Computed values

* Rb4PbP2Se8 (Ibam): r2SCAN+rVV10 average Bader volume of Rb 28.7 Å3, average Bader volume of Pb 25.9 Å3, average Bader volume of P 14.6 Å3, average Bader volume of Se 36.3 Å3
* YAuSnSeS2 (Cmcm): r2SCAN+rVV10 average Bader volume of Y 14.6 Å3, average Bader volume of Au 25.3 Å3, average Bader volume of Sn 22.3 Å3, average Bader volume of Se 30.1 Å3, average Bader volume of S 28.3 Å3
* Nb3Mo7 (C2/m): r²SCAN average Bader volume of Nb 14.5 Å3, average Bader volume of Mo 17.0 Å3
* Ca3Pd2Au4 (C2/m): r²SCAN average Bader volume of Ca 14.2 Å3, average Bader volume of Pd 24.0 Å3, average Bader volume of Au 27.1 Å3
* Hg3GeS2F6 (P-3m1): r2SCAN+rVV10 average Bader volume of Hg 25.7 Å3, average Bader volume of Ge 5.4 Å3, average Bader volume of S 23.7 Å3, average Bader volume of F 14.0 Å3
* AgVAsO6 (C2/c): r²SCAN average Bader volume of Ag 15.3 Å3, average Bader volume of V 6.2 Å3, average Bader volume of As 5.8 Å3, average Bader volume of O 12.2 Å3
* Ba2Ag5Zn5 (Amm2): r²SCAN average Bader volume of Ba 28.1 Å3, average Bader volume of Ag 23.5 Å3, average Bader volume of Zn 16.8 Å3
* Na2Pd(SeO4)2 (P-1): r²SCAN average Bader volume of Na 9.0 Å3, average Bader volume of Pd 19.0 Å3, average Bader volume of Se 8.3 Å3, average Bader volume of O 16.9 Å3
* YNiCuGa2 (I-4m2): r²SCAN average Bader volume of Y 15.8 Å3, average Bader volume of Ni 15.9 Å3, average Bader volume of Cu 15.5 Å3, average Bader volume of Ga 17.7 Å3
* Ca3Mo2Si3O12 (Ia-3d): r2SCAN+U average Bader volume of Ca 11.4 Å3, average Bader volume of Mo 12.3 Å3, average Bader volume of Si 2.9 Å3, average Bader volume of O 13.7 Å3
* C10H11ClO3 (Cc): r2SCAN+rVV10 average Bader volume of C 8.8 Å3, average Bader volume of H 6.2 Å3, average Bader volume of O 13.1 Å3, average Bader volume of Cl 30.5 Å3
* Mg2NiRh (P4/mmm): r²SCAN average Bader volume of Mg 5.2 Å3, average Bader volume of Ni 20.5 Å3, average Bader volume of Rh 25.9 Å3
* C30H28S2 (P-1): r2SCAN+rVV10 average Bader volume of C 10.6 Å3, average Bader volume of H 6.6 Å3, average Bader volume of S 24.7 Å3
* BaZn2Sn2O7 (I4/mmm): r²SCAN average Bader volume of Ba 22.1 Å3, average Bader volume of Zn 8.8 Å3, average Bader volume of Sn 9.5 Å3, average Bader volume of O 12.9 Å3
* LiTl2IrCl6 (P-3m1): r2SCAN+rVV10 average Bader volume of Li 3.4 Å3, average Bader volume of Tl 30.6 Å3, average Bader volume of Ir 14.5 Å3, average Bader volume of Cl 26.5 Å3
* Zr2IrAs (P21/m): r²SCAN average Bader volume of Zr 14.1 Å3, average Bader volume of Ir 25.7 Å3, average Bader volume of As 22.7 Å3
* Ba2BiCuS5 (Cmc21): r2SCAN+rVV10 average Bader volume of Ba 25.5 Å3, average Bader volume of Bi 22.5 Å3, average Bader volume of Cu 13.1 Å3, average Bader volume of S 29.5 Å3
* Ti2Ni3Zn (P4/mmm): r²SCAN average Bader volume of Ti 9.7 Å3, average Bader volume of Ni 15.0 Å3, average Bader volume of Zn 12.3 Å3
* Cu2MnTe4 (Imma): r²SCAN average Bader volume of Cu 15.1 Å3, average Bader volume of Mn 12.4 Å3, average Bader volume of Te 32.6 Å3
* ScHf5N3 (C2/m): r²SCAN average Bader volume of Sc 10.8 Å3, average Bader volume of Hf 18.1 Å3, average Bader volume of N 12.3 Å3
* Ca3Ag2Ge2 (Pbcm): r²SCAN average Bader volume of Ca 15.1 Å3, average Bader volume of Ag 26.3 Å3, average Bader volume of Ge 33.2 Å3
* Sr4Bi2S (Cmce): r2SCAN+rVV10 average Bader volume of Sr 22.8 Å3, average Bader volume of Bi 69.5 Å3, average Bader volume of S 32.2 Å3
* Na2CaRuCl8 (P2/m): r2SCAN+rVV10 average Bader volume of Na 9.2 Å3, average Bader volume of Ca 13.6 Å3, average Bader volume of Ru 12.6 Å3, average Bader volume of Cl 31.6 Å3
* Fe5Se4 (I4/m): r²SCAN average Bader volume of Fe 11.0 Å3, average Bader volume of Se 24.6 Å3
* Zr2Mn17 (Cm): r²SCAN average Bader volume of Zr 16.8 Å3, average Bader volume of Mn 15.2 Å3
* La3PoI7 (P3m1): r2SCAN+rVV10 average Bader volume of La 23.5 Å3, average Bader volume of Po 54.8 Å3, average Bader volume of I 53.9 Å3
* BaPtAuIn (R3m): r²SCAN average Bader volume of Ba 28.1 Å3, average Bader volume of Pt 28.3 Å3, average Bader volume of Au 28.6 Å3, average Bader volume of In 21.9 Å3
* CsCeIn2Cl6 (R3): r2SCAN+U average Bader volume of Cs 39.1 Å3, average Bader volume of Ce 20.7 Å3, average Bader volume of In 33.6 Å3, average Bader volume of Cl 36.6 Å3
* Rb2Nb3Cl9 (C2/m): r2SCAN+rVV10 average Bader volume of Rb 27.9 Å3, average Bader volume of Nb 13.8 Å3, average Bader volume of Cl 29.4 Å3
* ScAuIn2 (P4/mmm): r²SCAN average Bader volume of Sc 12.0 Å3, average Bader volume of Au 26.3 Å3, average Bader volume of In 22.1 Å3
* Ta3NbCo2 (Fmm2): r²SCAN average Bader volume of Ta 16.1 Å3, average Bader volume of Nb 15.1 Å3, average Bader volume of Co 14.2 Å3
* BaSrCa2Te4 (P2/m): r2SCAN+rVV10 average Bader volume of Ba 28.1 Å3, average Bader volume of Sr 21.0 Å3, average Bader volume of Ca 15.2 Å3, average Bader volume of Te 51.9 Å3